Calculated properties

| formula | space group | case | method | result |
|---|---|---|---|---|
| tetragonal CaNiGa6 | P4/mmm, no. 123 | - | optPBE-vdW | theoretical VBM–CBM gap 0.00 eV |
| ZrWSn2S8 | C2/m | - | PET-OMAD-S (machine-learned potential) | polycrystalline shear modulus in the Voigt-Reuss-Hill approximation 21.15 GPa; E_Hill 51.79 GPa; ν (Hill average) 0.224; polycrystalline longitudinal elastic wave velocity vl 3.564 km/s; isotropic aggregate VS 2.125 km/s; θD from the mean sound velocity 247.3 K |
| Y6IrO12 | R-3 | +3% uniaxial strain along [0001] | DFT (r2SCAN) | net spin moment 0.16 μ_B/atom |
| trigonal Hg2CdSeTe2 | P3m1, no. 156 | - | DFT (r2SCAN) | polycrystalline shear modulus in the Voigt-Reuss-Hill approximation 13.63 GPa; E_Hill 36.99 GPa; stiffness matrix element C11 66.25 GPa; stiffness matrix element C12 34.83 GPa; stiffness matrix element C13 29.25 GPa; stiffness matrix element C33 69.35 GPa |
| Ti3V3Ir2 | R32 | - | r2SCAN+rVV10 | electronic density of states near the Fermi level (within about 0.2 eV) 0.816 states/eV per atom |
| orthorhombic ZrHfSiGe | Pmmm, no. 47 | - | MACE-MPA-0 (machine-learned potential) | lowest zone-centre optic mode frequency (negative when imaginary) 70.91 cm^-1 |
| rhombohedral AuAgPd2In | R3m, no. 160 | - | DFT-PBEsol | heat of formation -0.07 eV/atom |
| half-Heusler TiPtGe | F-43m | +2.4% shear strain between [001] and [110] | MACE-MPA-0+D3(BJ) (machine-learned potential) | energy difference ΔE with respect to the unstrained lattice 2.084 meV atom⁻¹; stress in shear 1.601 GPa |